HSE06 gives a neutral Se monovacancy (site 2 of 2) in Pb8SSe6Te [Cmmm] (32-atom cell) a calculated gap between the highest occupied and lowest unoccupied levels of 0.000 eV.
HSE06 gives a neutral Ga-on-As antisite in AsGaNa [C2/m] (36-atom cell) a calculated gap between the highest occupied and lowest unoccupied levels of 0.000 eV.